First-principles data

## LiLaTa2O6 (space group P4/mmm, tetragonal)
SevenNet-l3i5 (machine-learned potential) results
enthalpy of formation: -2.7 eV atom⁻¹

## Pd3Zn3Al2 (space group Pmm2, orthorhombic)
DFT (PBE) results
cell volume per atom: 15 Å^3/atom

## phenacite-type Ge3N4, +1.5% [1-100] uniaxial strain
DFT (PBEsol) results
remark: doubtful
reciprocal of the direction-averaged inverse hole effective mass: 4.913 mₑ

## InBi (space group Pmmn, orthorhombic), (001) plane strained biaxially by -3%
DFT (PBEsol) results
longest center-to-vertex distance in the In coordination polyhedron: 3.526 Å
out-of-plane strain ε⊥ for the (001) orientation: 4.612 %

## Al4As3P (space group P-43m)
PET-OMAD-S (machine-learned potential) results
enthalpy of formation: -0.5 eV atom⁻¹

## Ti3Sn3N8 (space group P-6)
DFT (PBE) results
remark: doubtful
reciprocal of the direction-averaged inverse hole effective mass: 1.272 mₑ

## KLiTa2O6 (space group R3)
HSE06@PBE results
calculated electronic band gap: 4.7 eV

## Sc2AlN3 (space group Immm), +3% biaxial strain in the (001) plane
AM05 results
reciprocal of the direction-averaged inverse hole effective mass: 0.427 mₑ